DFT results

the (001) Br2 F1 K1 Sn1 surface (#11) was studied in DD-RSH-CAM, as a correction to r2SCAN+rVV10, where its depth of the DD-RSH-CAM conduction band minimum below the vacuum level equals 2.29 eV and its ionisation potential of the most stable crystal face calculated with DD-RSH-CAM equals 6.95 eV. Within DD-RSH-CAM, as a correction to r2SCAN+rVV10, the (001) Br1 F1 Sn1 surface (#129) (remark: the crystal distorts in a learned potential) is found to have a depth of the DD-RSH-CAM conduction band minimum below the vacuum level of 4.20 eV and an ionisation potential of the most stable crystal face calculated with DD-RSH-CAM of 7.44 eV. the (100) CuAu-I ordered InGaAs2 surface was studied in DD-RSH-CAM, as a correction to r2SCAN+rVV10, where its depth of the DD-RSH-CAM conduction band minimum below the vacuum level equals 4.35 eV and its ionisation potential of the most stable crystal face calculated with DD-RSH-CAM equals 5.15 eV. the (0001) ilmenite-type TlSbO3 surface (#148) was studied in DD-RSH-CAM, as a correction to r2SCAN+rVV10, where its depth of the DD-RSH-CAM conduction band minimum below the vacuum level equals 1.85 eV and its ionisation potential of the most stable crystal face calculated with DD-RSH-CAM equals 5.83 eV. Within DD-RSH-CAM, as a correction to r2SCAN, the (10-14) surface of MgSn(BO3)2 (R-3) (remark: about 0.5 eV less on a face of like energy) is found to have a depth of the DD-RSH-CAM conduction band minimum below the vacuum level of 2.50 eV and an ionisation potential of the most stable crystal face calculated with DD-RSH-CAM of 10.43 eV. Within DD-RSH-CAM, as a correction to r2SCAN, the (110) surface plane of silver magnesium gallium sulfide (AgMg2GaS4) (#121) is found to have a depth of the DD-RSH-CAM conduction band minimum below the vacuum level of 3.35 eV and an ionisation potential of the most stable crystal face calculated with DD-RSH-CAM of 7.44 eV. Within DD-RSH-CAM, as a correction to r2SCAN, the (10-1) surface of AlPO4 (P21) is found to have a depth of the DD-RSH-CAM conduction band minimum below the vacuum level of 0.88 eV and an ionisation potential of the most stable crystal face calculated with DD-RSH-CAM of 11.99 eV. Within DD-RSH-CAM, as a correction to r2SCAN, the (011) surface of farringtonite Mg3(PO4)2 (P21/c) is found to have a depth of the DD-RSH-CAM conduction band minimum below the vacuum level of 1.11 eV and an ionisation potential of the most stable crystal face calculated with DD-RSH-CAM of 11.23 eV.